Simulation summary

With DFT-r2SCAN, we obtain for Ga11 N1 O15 in P1, triclinic a conduction-band effective mass of 0.26 m_0. With DFT-r2SCAN, we obtain for Ag3 Sb1 Se3 in P21/c, monoclinic a conduction-band effective mass of 0.52 m_0. Calculations on C5H5O2N3 in P21/m, monoclinic with r2SCAN+rVV10 yield a conduction-band effective mass of 2.60 m_0. Calculations on CsTaSBr4 in C2 with r2SCAN+rVV10 yield a conduction-band effective mass of 1.60 m_0. With r2SCAN+U, we obtain for LiMn2GeO6 in P1 a conduction-band effective mass of 1.70 m_0. With DFT-r2SCAN, we obtain for K1 S2 Sc1 in R-3m, rhombohedral a conduction-band effective mass of 0.76 m_0. With DFT-r2SCAN, we obtain for Hg1 K2 N2 O6 in C2/m, monoclinic a conduction-band effective mass of 2.10 m_0. Calculations on Cu(NH3)2Cl2 in Cmcm with r2SCAN+rVV10 yield a conduction-band effective mass of 5.30 m_0. With r2SCAN+rVV10, we obtain for Ca2SI2 in R-3m a conduction-band effective mass of 0.81 m_0. Calculations on Cs2 Na1 O12 Pu3 in R-3m, rhombohedral with DFT-r2SCAN yield a conduction-band effective mass of 2.20 m_0. With r2SCAN+rVV10, we obtain for Ag1 O2 Rb5 S1 in P4/mmm, tetragonal a conduction-band effective mass of 1.20 m_0. With DFT-r2SCAN, we obtain for Al1 Mn1 S4 Y1 in Imma, orthorhombic a conduction-band effective mass of 0.45 m_0. With DFT-r2SCAN, we obtain for Fr2 Np2 O7 in C2/m, monoclinic a conduction-band effective mass of 3.80 m_0. Calculations on Ag1 Ho1 S2 in P43212, tetragonal with DFT-r2SCAN yield a conduction-band effective mass of 0.61 m_0. With DFT-r2SCAN, we obtain for O7 P2 Tc1 in P21, monoclinic a conduction-band effective mass of 6.90 m_0. Calculations on K1 P1 S4 Sr1 in Pnma, orthorhombic with r2SCAN+rVV10 yield a conduction-band effective mass of 1.10 m_0. Calculations on Au1 K1 S3 in C2/c, monoclinic with r2SCAN+rVV10 yield a conduction-band effective mass of 0.99 m_0. Calculations on La1 N3 Np1 in Pnma, orthorhombic with DFT-r2SCAN yield a conduction-band effective mass of 1.20 m_0. With DFT-r2SCAN, we obtain for SrAl4Sb2O12 in I4/m a conduction-band effective mass of 0.45 m_0. With DFT-r2SCAN, we obtain for Ba5 Cl1 O15 Re3 in P63cm, hexagonal a conduction-band effective mass of 33.00 m_0. With r2SCAN+rVV10, we obtain for Br6 Hg1 Li2 Pb1 in R3, rhombohedral a conduction-band effective mass of 2.30 m_0. Calculations on Ca1 Cr1 O8 P2 in P-3, trigonal with r2SCAN+U yield a conduction-band effective mass of 2.40 m_0. Calculations on O11 Se2 V2 in C2/c, monoclinic with DFT-r2SCAN yield a conduction-band effective mass of 2.60 m_0. Calculations on Mn1 Sn2 Te3 in Pnma, orthorhombic with r2SCAN+rVV10 yield a conduction-band effective mass of 1.10 m_0.